Calculated properties

| crystal | case | theory | remark | nuclear quadrupole coupling constant C_Q of ²H [MHz] | quadrupolar asymmetry parameter η_Q |
|---|---|---|---|---|---|
| low-density amorphous structure of InGaZnO4 at 5.53 grams per cubic centimetre | H atom (of a hydroxyl; nearest O at 0.982 and 1.74 Å; its O has Ga at 2.09 Å (which has 5 O), In at 2.32 Å (5 O), In at 2.49 Å (6 O)) at interstitial H (charge -1; as a hydroxyl; nearest metals Ga at 2.6 Å, Ga at 2.7 Å, Zn at 2.8 Å, In at 2.9 Å and In at 3.0 Å) | DFT (r2SCAN) | such values missed their lab check, which had only other elements; a learned potential made the glass; metals trap two of the electrons, and in HSE06 such forms are almost never as stable as charge +1; includes a lasting rearrangement of the glass | 0.238 | 0.02 |
| amorphous In-Ga-Zn oxide (In:Ga:Zn = 2:2:1) | H atom (neighbours Zn at 1.61 Å (which has 3 O), In at 2.11 Å (5 O); nearest O at 2.42 and 2.65 Å) at interstitial H (charge -1; as H on metal; nearest metals Zn at 1.6 Å, In at 2.1 Å, Ga at 2.7 Å, In at 2.8 Å and In at 3.3 Å) | HSE06 on r2SCAN geometries | such values missed their lab check, which had only other elements; a learned potential made the glass; usually not the lowest form at this charge; includes a lasting rearrangement of the glass | 0.060 | 0.30 |
| amorphous ternary oxide containing indium and gallium in a mole ratio of 1 to 1 | H atom (neighbours Ga at 1.61 Å (which has 3 O), Ga at 1.97 Å (5 O); nearest O at 2.42 and 2.55 Å) at interstitial H (charge -1; as H on metal; nearest metals Ga at 1.6 Å, Ga at 2.0 Å, Ga at 2.8 Å, In at 3.2 Å and In at 3.2 Å) | DFT (r2SCAN) | such values missed their lab check, which had only other elements; a learned potential made the glass; usually not the lowest form at this charge | 0.068 | 0.21 |
| amorphous In-Ga-Zn oxide (In:Ga:Zn = 3:1:2) | H atom (of a hydroxyl; nearest O at 0.967 and 2.26 Å; its O has Zn at 2.01 Å (which has 6 O), In at 2.18 Å (5 O), In at 2.36 Å (6 O)) at interstitial H (charge +1; as a hydroxyl; nearest metals Zn at 2.4 Å, In at 2.5 Å, Ga at 2.6 Å, Ga at 2.9 Å and In at 2.9 Å) | DFT (r2SCAN) | such values missed their lab check, which had only other elements; a learned potential made the glass; includes a lasting rearrangement of the glass | 0.298 | 0.05 |
| amorphous Ga-Zn oxide (Ga:Zn = 2:1) | H atom (neighbours Ga at 1.60 Å (which has 3 O), Zn at 1.80 Å (3 O); nearest O at 2.75 and 2.75 Å) at interstitial H (charge -1; as H on metal; nearest metals Ga at 1.6 Å, Zn at 1.8 Å, Ga at 2.9 Å, Ga at 3.2 Å and Zn at 3.2 Å) | DFT (r2SCAN) | such values missed their lab check, which had only other elements; a learned potential made the glass; usually not the lowest form at this charge; includes a lasting rearrangement of the glass | 0.064 | 0.49 |
| a-In–Ga–Zn–O with cation ratio In:Ga:Zn = 2:1:1 | H atom (neighbours Ga at 1.76 Å (which has 4 O), In at 2.08 Å (5 O); nearest O at 2.53 and 2.58 Å) at interstitial H (charge -1; as H on metal; nearest metals Ga at 1.8 Å, In at 2.1 Å, Zn at 2.6 Å, Zn at 2.7 Å and In at 3.0 Å) | LAK on r2SCAN geometries | such values missed their lab check, which had only other elements; a learned potential made the glass; usually not the lowest form at this charge | 0.051 | 0.16 |
| amorphous In-Ga-Zn oxide (In:Ga:Zn = 4:2:3) | H atom (of a hydroxyl; nearest O at 0.971 and 2.35 Å; its O has In at 2.30 Å (which has 6 O), In at 2.33 Å (5 O), In at 2.33 Å (5 O)) at interstitial H (charge -1; as a hydroxyl; nearest metals Zn at 2.5 Å, In at 2.7 Å, In at 2.7 Å, In at 2.9 Å and Ga at 3.1 Å) | DFT (r2SCAN) | such values missed their lab check, which had only other elements; a learned potential made the glass; it may ionize in a larger cell; metals trap two of the electrons, and in HSE06 such forms are almost never as stable as charge +1 | 0.285 | 0.01 |
| amorphous In-Ga-Zn oxide (In:Ga:Zn = 1:3:2) | H atom (of a hydroxyl; nearest O at 0.975 and 2.18 Å; its O has Ga at 1.91 Å (which has 4 O), Zn at 2.02 Å (4 O), In at 2.53 Å (5 O)) at interstitial H (charge +1; as a hydroxyl; nearest metals Ga at 2.4 Å, Zn at 2.5 Å, Ga at 2.9 Å, In at 3.0 Å and In at 3.0 Å) | HSE06 on r2SCAN geometries | such values missed their lab check, which had only other elements; a learned potential made the glass | 0.267 | 0.07 |
| amorphous ternary oxide containing indium and zinc in a mole ratio of 1 to 5 | H atom (of a hydroxyl; nearest O at 0.972 and 2.25 Å; its O has Zn at 2.02 Å (which has 4 O), Zn at 2.04 Å (4 O), Zn at 2.20 Å (5 O)) at interstitial H (charge +1; as a hydroxyl; nearest metals Zn at 2.4 Å, Zn at 2.4 Å, Zn at 2.6 Å, Zn at 2.7 Å and Zn at 2.7 Å) | HSE06 on r2SCAN geometries | such values missed their lab check, which had only other elements; a learned potential made the glass | 0.280 | 0.04 |
| a-In–Ga–Zn–O with cation ratio In:Ga:Zn = 1:1:2 | H atom (neighbours In at 1.81 Å (which has 3 O), Zn at 1.82 Å (3 O); nearest O at 2.92 and 2.96 Å) at an O vacancy holding one H (charge +1; as H on metal; the missing O was bonded to 1 In, 1 Ga and 2 Zn; nearest metals In at 2.0 Å, Zn at 2.3 Å, Zn at 2.4 Å, Ga at 2.7 Å and Zn at 3.5 Å) | DFT (r2SCAN) | such values missed their lab check, which had only other elements; a learned potential made the glass; includes a lasting rearrangement of the glass | 0.050 | 0.50 |
| amorphous ternary oxide containing gallium and zinc in a mole ratio of 5 to 1 | H atom (of a hydroxyl; nearest O at 0.983 and 1.78 Å; its O has Ga at 1.86 Å (which has 4 O), Ga at 1.90 Å (5 O)) at interstitial H (charge +1; as a hydroxyl; nearest metals Ga at 2.4 Å, Ga at 2.6 Å, Ga at 2.6 Å, Ga at 2.8 Å and Ga at 3.4 Å) | DFT (r2SCAN) | such values missed their lab check, which had only other elements; a learned potential made the glass; includes a lasting rearrangement of the glass | 0.238 | 0.11 |
| amorphous In-Ga oxide (In:Ga = 1:5) | H atom (neighbours Ga at 1.72 Å (which has 4 O), Ga at 1.87 Å (4 O); nearest O at 2.62 and 2.62 Å) at an O vacancy holding one H (charge +1; as H on metal; the missing O was bonded to 3 Ga; nearest metals Ga at 1.9 Å, Ga at 2.1 Å, Ga at 2.3 Å, In at 3.0 Å and Ga at 3.4 Å) | HSE06 on r2SCAN geometries | such values missed their lab check, which had only other elements; a learned potential made the glass | 0.065 | 0.19 |